Computed values

We ran DFT-r2SCAN on NaScP2S6 [Fdd2] (remark: without LO-TO splitting) and found that its maximum zone-center phonon frequency (no LO-TO splitting) is 615 cm-1. We ran r2SCAN+U on TaVO4 [C2/m] (remark: without LO-TO splitting) and found that its maximum zone-center phonon frequency (no LO-TO splitting) is 875 cm-1. When CIPS (CuInP2S6) [Cc] is calculated with r2SCAN+rVV10 (remark: without LO-TO splitting), the maximum zone-center phonon frequency (no LO-TO splitting) is 581 cm-1. We ran DFT-r2SCAN on FeCo4Al5 [P4/mmm] (remark: without LO-TO splitting) and found that its maximum zone-center phonon frequency (no LO-TO splitting) is 409 cm-1.